Computed values

Compound & Symmetry & Case & Method & Remark & Result \\
\hline
Cd₂Zn₂Fr₄Sb₃As & Imm2 & - & DFT-PBEsol & - & density 6.274 g/cm³; mean distance to the nearest neighbour 3.056 Å; lattice constant a 4.660 Å; lattice constant b 23.91 Å; lattice constant c 8.020 Å; mean distance from As to its 3 nearest neighbours 2.602 Å \\
MgPb₄S₃Se₂ & I4mm & - & r2SCANh & - & theoretical band gap 1.55 eV \\
CuInSn2 & P4/mmm & Ga substituting for In, 25% Ga & DFT-PBEsol & doubtful: the k-mesh, or the interpolation on it, may be too coarse & density of states within about 0.4 eV of the Fermi level 0.407 states/eV per atom \\
HZO (HfZrO₄) & I4₁/amd & - & DFT-r2SCAN & - & theoretical smallest direct gap 4.034 eV \\
KCoCl3 & P63/mmc & (10-10) surface, 5.9 Å film & SCAN+rVV10 & - & largest spin moment on one atom 2.642 μB \\
SnGaAgS₄ & I4̄ & Bi_Sn, 1 of 5 replaced & DD-RSH-CAM & - & theoretical gap between filled and empty levels 1.206 eV; net spin moment of the cell 1 μB; largest spin moment on one atom 0.171 μB \\
KVSe2 & P63/mmc & (11-20) surface, 6.9 Å film & DFT-PBEsol & doubtful: the cells may differ in a second way, such as a distortion that only some of them made, so their differences needn't come from the stated change & theoretical smallest direct gap 0.329 eV \\
ScSbSe₃ & P2₁/m & - & PET-OMAD-S+D3(BJ) (machine-learned potential) & - & energy of formation -0.95 eV per atom \\
Al₄Ni₂RhIr & - & film with its surfaces parallel to the (112̄0) planes, slab thickness ca. 8 Å, Miller indices {110} in the underlying cubic lattice, Ag substitution at the outermost Al positions & DFT-HSE06 & - & density of states within about 0.2 eV of the Fermi level 0.315 states/eV per atom \\
In₃Mg₄ & P6₃/m & - & DFT (LDA) & doubtful: it includes the strain energy of another functional's geometry & energy of formation -0.10 eV per atom \\
ZnSiO3 & R3m & N substituting for O (site 1 of 3), 16.7% N & vdW-DF2 & - & theoretical gap between filled and empty levels 0.072 eV \\
Cu₃Pd₃Cr & - & film with its surfaces parallel to the (0001) planes, ca. 11 Å thick, in the ordered crystal's own setting & DFT-PBEsol & not the ground state & density of states within about 0.2 eV of the Fermi level 0.835 states/eV per atom; spin polarisation near the Fermi level 55.21 %; largest spin moment on one atom 3.290 μB \\